Calculated properties

## wurtzite GaN [P63mc], Be on Ga's site next to interstitial Be, in its lowest form at each charge
r2SCAN results
remark: not checked against measurements
relaxation volume in charge state +1 with the Fermi level at the valence band maximum: -1.3 Å3
trace of the relaxation volume tensor for q = +1, EF at the CBM: 4.4 Å3
dE_f/dε_∥ ((001) biaxial strain, tension positive, charge state +1, EF = E_VBM): 5 meV/%
rate of change of the formation energy with uniaxial-stress tensile strain along [100], q = +1, Fermi energy at the valence band edge, lowest value over orientations: -11 meV/%
max. dE_f/dε over orientations (uniaxial stress ∥ [100], tensile ε > 0, q = +1, EF = E_VBM): 27 meV/%

## HfO₄Zr [No. 7], nearest-neighbor Ga_Hf–W_Hf pair, an ordered alloy, in its lowest form at each charge
r2SCAN results
remark: not checked against measurements
relaxation volume in charge state -1 with the Fermi level at the valence band maximum: -2.9 Å3
trace of the relaxation volume tensor for q = -1, EF at the CBM: -5.0 Å3

## alpha-quartz SiO2 [P3221], Hf on Si's site next to S on O's site, in its lowest form at each charge
HSE06 results
remark: not checked against measurements
relaxation volume in charge state +1 with the Fermi level at the valence band maximum: 22.9 Å3
trace of the relaxation volume tensor for q = +1, EF at the CBM: 39.7 Å3

## Al₂Ca [No. 227], nearest-neighbor Oᵢ–V_Al pair
r2SCAN results
ΔV_rel, 192-site supercell: 7.3 Å3
d_min(defect–Al): 1.82 Å
O defect to vacant-site-center distance: 2.74 Å
Q_Bader(O), defect atom: -1.78 e

## m-HfO₂, nearest-neighbor Ba_Hf–S_O pair, in its lowest form at each charge
r2SCAN results
remark: not checked against measurements
Ω_rel at q = 0: 20.4 Å3
formation energy sensitivity to equibiaxial tensile strain in the (001) plane for the defect with charge 0, ∂E_form/∂ε: -477 meV/%
slope of defect formation energy vs. axial tensile strain, uniaxial stress in the [100] direction, q = 0: -160 meV/%

## Mo2C [Pbcn], S trapped at a vacancy of C, S next to 6 Mo
r2SCAN results
remark: rough, from a coarse k-mesh
relaxation volume ΔV_rel: 10.1 Å3

## diamond cubic Si [Fd-3m], Au on Si's site next to interstitial Cr, in its lowest form at each charge
r2SCAN results
remark: the spin is unsure
relaxation volume in charge state +1 with the Fermi level at the valence band maximum: 9.4 Å3
trace of the relaxation volume tensor for q = +1, EF at the CBM: 6.6 Å3
dE_f/dε_∥ ((001) biaxial strain, tension positive, charge state +1, EF = E_VBM): -72 meV/%
rate of change of the formation energy with uniaxial-stress tensile strain along [110], q = +1, Fermi energy at the valence band edge, lowest value over orientations: -46 meV/%
max. dE_f/dε over orientations (uniaxial stress ∥ [110], tensile ε > 0, q = +1, EF = E_VBM): -21 meV/%

## monoclinic O₂Zr [No. 14], nearest-neighbor Si_Zr–Ti_Zr pair, in its lowest form at each charge
DD-r2SCAN results
remark: not checked against measurements
relaxation volume in charge state -1 with the Fermi level at the valence band maximum: 1.5 Å3
trace of the relaxation volume tensor for q = -1, EF at the CBM: 1.2 Å3

## cubic O₃Y₂ [No. 206], nearest-neighbor Zr_Y–V_Y pair, in its lowest form at each charge
DD-r2SCAN results
remark: not checked against measurements
relaxation volume in charge state -2 with the Fermi level at the valence band maximum: 3.2 Å3
trace of the relaxation volume tensor for q = -2, EF at the CBM: -6.1 Å3
minimum dE_f/dε over defect orientations for biaxial tensile strain in the (001) plane, q = -2, EF at the VBM: -61 meV/%
upper bound over defect orientations of the formation energy change per unit tensile biaxial strain in the (001) plane, charge -2, Fermi level at VBM: -7 meV/%
rate of change of the formation energy with uniaxial-stress tensile strain along [110], q = -2, Fermi energy at the valence band edge, lowest value over orientations: -67 meV/%
max. dE_f/dε over orientations (uniaxial stress ∥ [110], tensile ε > 0, q = -2, EF = E_VBM): 46 meV/%

## sinoite (N₂OSi₂), nearest-neighbor C_N–V_N pair, in its lowest form at each charge
r2SCAN results
remark: the pair may not be bound; not checked against measurements
relaxation volume in charge state -2 with the Fermi level at the valence band maximum: 9.2 Å3
trace of the relaxation volume tensor for q = -2, EF at the CBM: -12.1 Å3
dE_f/dε_∥ ((001) biaxial strain, tension positive, charge state -2, EF = E_VBM): 39 meV/%
slope of defect formation energy vs. tensile strain, uniaxial stress along [100], charge -2, Fermi level at the valence band edge: -49 meV/%

## wurtzite BeO, nearest-neighbor B_Be–Hᵢ pair, in its lowest form at each charge
r2SCAN results
remark: the pair may not be bound; not checked against measurements
relaxation volume in charge state +2 with the Fermi level at the valence band maximum: 3.5 Å3
trace of the relaxation volume tensor for q = +2, EF at the CBM: 19.3 Å3
dE_f/dε_∥ ((001) biaxial strain, tension positive, charge state +2, EF = E_VBM): 54 meV/%
rate of change of the formation energy with uniaxial-stress tensile strain along [100], q = +2, Fermi energy at the valence band edge, lowest value over orientations: 18 meV/%
max. dE_f/dε over orientations (uniaxial stress ∥ [100], tensile ε > 0, q = +2, EF = E_VBM): 25 meV/%

## beta-N₄Si₃, nearest-neighbor Mg_Si–Hᵢ pair, in its lowest form at each charge
DD-r2SCAN results
remark: not checked against measurements
relaxation volume in charge state -1 with the Fermi level at the valence band maximum: 10.6 Å3
trace of the relaxation volume tensor for q = -1, EF at the CBM: 8.4 Å3
dE_f/dε_∥ ((001) biaxial strain, tension positive, charge state -1, EF = E_VBM): -235 meV/%
rate of change of the formation energy with uniaxial-stress tensile strain along [100], q = -1, Fermi energy at the valence band edge, lowest value over orientations: -101 meV/%
max. dE_f/dε over orientations (uniaxial stress ∥ [100], tensile ε > 0, q = -1, EF = E_VBM): -18 meV/%

## zincblende AsGa, Nᵢ defect, in its lowest form at each charge
r2SCAN results
remark: the spin is unsure
relaxation volume in charge state +1 with the Fermi level at the valence band maximum: 12.7 Å3
trace of the relaxation volume tensor for q = +1, EF at the CBM: 30.4 Å3
minimum dE_f/dε over defect orientations for biaxial tensile strain in the (001) plane, q = +1, EF at the VBM: -139 meV/%
upper bound over defect orientations of the formation energy change per unit tensile biaxial strain in the (001) plane, charge +1, Fermi level at VBM: 81 meV/%
rate of change of the formation energy with uniaxial-stress tensile strain along [110], q = +1, Fermi energy at the valence band edge, lowest value over orientations: -68 meV/%
max. dE_f/dε over orientations (uniaxial stress ∥ [110], tensile ε > 0, q = +1, EF = E_VBM): 100 meV/%

## zircon-type HfO₄Si, Ptᵢ defect, in the lowest form on its migration path
PBEsol results
remark: not checked against measurements
relaxation volume in charge state +2 with the Fermi level at the valence band maximum: 12.1 Å3
trace of the relaxation volume tensor for q = +2, EF at the CBM: 19.4 Å3

## c-AsB, nearest-neighbor Si_B–V_B pair, in its lowest form at each charge
r2SCAN results
remark: not checked against measurements
relaxation volume in charge state -2 with the Fermi level at the valence band maximum: 11.4 Å3
trace of the relaxation volume tensor for q = -2, EF at the CBM: 13.7 Å3
minimum dE_f/dε over defect orientations for biaxial tensile strain in the (001) plane, q = -2, EF at the VBM: -157 meV/%
upper bound over defect orientations of the formation energy change per unit tensile biaxial strain in the (001) plane, charge -2, Fermi level at VBM: -147 meV/%
rate of change of the formation energy with uniaxial-stress tensile strain along [110], q = -2, Fermi energy at the valence band edge, lowest value over orientations: -85 meV/%
max. dE_f/dε over orientations (uniaxial stress ∥ [110], tensile ε > 0, q = -2, EF = E_VBM): -62 meV/%

## c-BN, nearest-neighbor Si_B–V_N pair, in its lowest form at each charge
HSE06 results
remark: not checked against measurements
relaxation volume in charge state +2 with the Fermi level at the valence band maximum: 5.0 Å3
trace of the relaxation volume tensor for q = +2, EF at the CBM: 6.1 Å3
dE_f/dε_∥ ((001) biaxial strain, tension positive, charge state +2, EF = E_VBM): -197 meV/%
rate of change of the formation energy with uniaxial-stress tensile strain along [110], q = +2, Fermi energy at the valence band edge, lowest value over orientations: -147 meV/%
max. dE_f/dε over orientations (uniaxial stress ∥ [110], tensile ε > 0, q = +2, EF = E_VBM): -52 meV/%